Formula	Space group	Case	Functional	Remark	Isotropic ⁹¹Zr hyperfine coupling a [MHz]
monoclinic ZrO2	P21/c	Nb on Zr's site next to Si on Zr's site, charge -1, spin 1, about C1 symmetry, nucleus: Zr with 7 O at 2.07 to 2.26 Å, 3.45 Å from the atom with the most spin	PBEsol on HSE06 geometries	hardly checked against measurements for such a metal; the isotropic part is numerically unsure by about 3 MHz; the isotropic part lacks core polarization	-4.21